Computed values

tetragonal CuNiSi2Ti (No. 119), in the unit cell of ZrNiCuSi2 / AM05 / DOS within ~0.2 eV of EF: 0.379 states/eV per atom
tetragonal AgCd2InSe4 (No. 121) / rSCAN / calculated min. direct gap: 0.622 eV
TiAgAl2 (Fm-3m) / HSE06 / calculated band gap Eg: 0.0 eV
cubic AlIrMnPt (No. 216) / r²SCAN / volume per atom: 14 A^3/atom
orthorhombic AuPdSn (No. 44) / MACE-MPA-0 (machine-learned potential) / formation energy from the elements: -0.2 eV per atom
CaSO4 (I41/amd) / mBJ / calculated band gap Eg: 8.1 eV
LaLiOSe (P4/nmm) / r2SCAN+D3(BJ) / formation energy from the elements: -2.7 eV per atom
trigonal Cd3HgMn2Te6 (No. 156) / r²SCAN (remark: not the ground state) / volume per atom: 34 A^3/atom